Al3Pt2 in P-3m1, C at a vacancy of Pt near Pt on Al's site, replacing one 2d Al atom; DFT (r2SCAN); ΔV_rel, 180-site supercell -4.6 Å³; separation between the defect atom and its nearest Al neighbour 1.96 angstrom; QTAIM charge of the C defect atom -2.36 e